LaHg<sub>2</sub> in P6/mmm was studied in DFT (PBEsol), where its density of electronic states g(E) within roughly 0.2 eV on either side of the Fermi level equals 0.693 states/eV per atom and its average v<sub>F</sub> equals 5.570 10⁵ m/s.
Within hybrid DFT (HSE06), the ilmenite-type ZnSnO<sub>3</sub> (10-11) surface in R-3 (4.4 Å thick layer) is found to have a valence band maximum below the vacuum level of 7.9 eV.
Within DFT (PBEsol), a (010) slab of Sc<sub>3</sub>RhGaAl<sub>2</sub>Sn<sub>2</sub> (approximately 12 Å in thickness, {10-10}-oriented in the parent hexagonal frame, zirconium in place of the outermost scandium) is found to have a calculated E<sub>gap</sub> of 0.0 eV.
Within r2SCAN+SOC, the SrPt<sub>2</sub>In<sub>3</sub> (110) surface in Cmcm (20.2 Å thick layer) is found to have a calculated E<sub>gap</sub> of 0.0 eV.
Within hybrid DFT (HSE06), MgInBi in F-43m (remark: doubtful: it includes the strain energy of another functional's geometry) is found to have a ΔE<sub>f</sub> of -0.1 eV atom⁻¹.
Within DFT (r2SCAN), a Se atom occupying a S lattice site (SeS) (next to 4 Ba and 2 La) in Ba<sub>5</sub>La<sub>3</sub>S<sub>8</sub> in R-3m (substitution level 1/16) is found to have a substitution energy E<sub>sub</sub> of 0.3 eV.
the FeRh<sub>4</sub> (001) surface in I4/mmm (9.2 Å thick layer) was studied in DFT (PBEsol) (remark: not the ground state), where its surface formation energy equals 3.0 J/m^2.
Within HSE06+D3(BJ), a 2D slab of AsP in C2/m (3 layers thick) is found to have an E<sub>vac</sub> − E<sub>CBM</sub> of 4.2 eV.
Nb<sub>3</sub>Se<sub>4</sub> in P6<sub>3</sub>/m was studied in HSEsol, where its density of electronic states g(E) within roughly 0.4 eV on either side of the Fermi level equals 0.272 states/eV per atom.
Within PET-OMat-S (machine-learned potential), the Sc<sub>2</sub>Ru<sub>3</sub>Al (010) surface in Cmmm (13.1 Å thick layer) is found to have a surface formation energy of 1.7 J/m^2.
Within DFT (PBEsol), CsTiSe<sub>2</sub> in C2/c (remark: doubtful: the gap is so narrow that the bands may be inverted) is found to have a hole effective mass m<sub>h</sub>* harmonically averaged over directions of 2.905 m_e.
Within hybrid DFT (HSE06), a Si atom occupying an In lattice site (SiIn) in Au<sub>5</sub>InGe in P4/mmm (substitution level 1/4) (remark: doubtful: it includes the strain energy of another functional's geometry) is found to have a substitution energy E<sub>sub</sub> of 1.2 eV.
Hf<sub>2</sub>CoSn in P2<sub>1</sub>/m was studied in r2SCAN+rVV10, where its calculated E<sub>gap</sub> equals 0.0 eV.
Within DFT-LDA, YbNiC<sub>2</sub> in Amm2 (remark: 4f moments left out) is found to have a net magnetic moment μ of 0.0 μ_B/atom.
A Ni atom occupying a Ge lattice site (NiGe) in D03 Fe<sub>3</sub>Ge (substitution level 1/8) was studied in PET-OMat-S (machine-learned potential), where its substitution energy E<sub>sub</sub> equals 0.9 eV.
Within DFT (PBEsol), LuMoO4 in C2/c is found to have a density of electronic states g(E) within roughly 0.4 eV on either side of the Fermi level of 0.316 states/eV per atom, a spin polarization near the Fermi level of 68.07 % and a highest spin magnetic moment among all atomic sites of 0.426 Bohr magnetons.
Within DFT (r2SCAN), a neutral gallium vacancy (VGa) in InGaAl3P5 in P1 (40-atom cell, μi = μi(pure element)) (remark: doubtful: the cells may be in different spin or electronic states, so their differences needn't come from the stated change) is found to have a defect formation enthalpy ΔH<sub>f</sub> of 5.1 eV.
the YScSe<sub>2</sub> (11-20) surface in R3m (5.7 Å thick layer) was studied in hybrid DFT (HSE06), where its calculated E<sub>gap</sub> equals 0.0 eV.
Within hybrid DFT (HSE06), Ta3WC3 in R3m is found to have a calculated E<sub>gap</sub> of 0.0 eV.
Zn<sub>2</sub>Ga<sub>2</sub>Al<sub>3</sub> in C2/m was studied in DFT (r2SCAN), where its minimum nearest-neighbour distance equals 2.736 Å.
Within r2SCAN+rVV10, Hf<sub>3</sub>S<sub>3</sub>Se<sub>2</sub>Te in Cm is found to have a calculated E<sub>gap</sub> of 0.3 eV.
Within HSE12, the BaFeRhAs<sub>2</sub> (100) surface in I-4m2 (4.0 Å thick layer) (remark: doubtful) is found to have a density of electronic states g(E) within roughly 0.2 eV on either side of the Fermi level of 0.112 states/eV per atom and a spin polarization near the Fermi level of 9.86 %.
Within rMS-RPBEl, the V<sub>3</sub>Al (010) surface in Cmmm (8.5 Å thick layer) is found to have a work function of 4.5 eV.
Within DFT (r2SCAN), the Ti<sub>2</sub>Pt<sub>2</sub>In (100) surface in P4/mbm (11.0 Å thick layer) is found to have an average distance from each atom to its closest neighbor of 2.638 Å, a vertical distance between the film's topmost and bottommost nuclei of 9.242 Å and a minimum nearest-neighbour distance of 2.545 Å.
Li2BaCd2SiGe in C2/m was studied in PET-OMat-S (machine-learned potential), where its compression modulus equals 38 GPa.
A neutral B monovacancy (VB) in La<sub>2</sub>Ir<sub>5</sub>B<sub>4</sub> in Fmmm (33-atom cell, chemical potentials of the pure elements) was studied in PET-OMAD-S (machine-learned potential), where its defect formation enthalpy ΔH<sub>f</sub> equals 0.8 eV.
A 2D slab of NaAlP<sub>2</sub>Se<sub>6</sub> in C2 (1-layer) was studied in HSE06+BSE, where its electron–hole binding energy of the lowest direct excitonic state equals 0.727 eV and its spectral position of the lowest-energy bright exciton equals 2.756 eV.
A 2D slab of MgPSe<sub>3</sub> in R-3 (2 layers thick) was studied in optB86b-vdW, where its valence band maximum below the vacuum level equals 6.1 eV.
The (11-20) surface of Cd3Hg2STe4 in R3m (9.0 Å film) was studied in DFT (PBEsol), where its surface formation energy equals 0.2 J/m^2.
Within DFT (PBEsol), a 2D slab of PdTeO<sub>3</sub> in P2<sub>1</sub>/m (2 layers thick) is found to have a calculated smallest valence-to-conduction band gap at the same k-point of 0.968 eV.
Within DFT (r2SCAN), a Ge atom occupying a Ga lattice site (GeGa) in Mg<sub>9</sub>InGa<sub>2</sub> in P4/mmm (substitution level 1/8) is found to have a lattice constant a of 4.382 Å, a lattice constant c of 12.99 Å, an avg. dopant–NN distance (12 neighbors) of 3.062 Å and a per-atom volume change ΔV/V<sub>0</sub> of -0.129 %.
high-pressure cubic PdF<sub>2</sub> was studied in r2SCAN+rVV10, where its density of electronic states g(E) within roughly 0.4 eV on either side of the Fermi level equals 0.734 states/eV per atom.